First-principles data

r2SCAN+D3(BJ) predicts that Pt$_{3}$SeS$_{3}$Te$_{2}$ [P3m1] has a ΔH$_{f}$ of -0.40 eV per atom.

SOGGA11 predicts that Ga$_{3}$In$_{4}$As$_{4}$Sb$_{3}$ [R3m] has a ΔH$_{f}$ of -0.09 eV per atom.

r2SCAN gives Cs$_{2}$PbF$_{2}$I$_{4}$ [I4/mmm] a ΔH$_{f}$ of -1.58 eV per atom.

vdW-DF predicts that intermetallic MgNbOsAl [F$\bar{4}$3m] has a ΔH$_{f}$ of -0.35 eV per atom.